Computed values

Formula	Symmetry	Case	Theory	Remark	Result
MgPtPd2	P4/mmm	-	r2SCAN+rVV10+SOC	-	DOS within ~0.4 eV of EF 0.783 states/eV per atom
monoclinic Bi5SbS4Te5	Cm, No. 8	-	rVV10	-	orientationally averaged effective hole mass (harmonic average) 0.126 m₀
cubic rubidium niobium chloride Rb2NbCl6	Fm-3m, No. 225	Bi atom occupying a Nb lattice site (Bi_Nb), 1 in every 4 substituted	optB88-vdW	doubtful: it includes the strain energy of another functional's geometry	substitution energy 1.43 eV
HgBi2	P-3m1	(0001) surface, 10.7 Å film	PBEsol	-	surface energy γ 0.74 J m-2
rhombohedral Al4C3	R-3m	Li substituting for Al (site 2 of 2), 1 in 16	PBEsol	doubtful	M_tot per cell 0.405 Bohr magnetons; highest spin moment of any atom 0.084 Bohr magnetons
ScInS3	Cc	Sb substituting for S (next to 2 In and 1 Sc), 1 in 18	SevenNet-l3i5+D3(BJ) (machine-learned potential)	-	substitution energy 1.79 eV
monoclinic Ba4Mg4Bi2SbAsH4	Pm, No. 6	-	MS-PBEl	-	ΔEf -0.73 eV/atom
(100)-oriented tetragonal intermetallic YHfNi surface	P4/nmm, No. 129	13.3 Å thick film	r²SCAN	-	DOS within ~0.2 eV of EF 1.015 states/eV per atom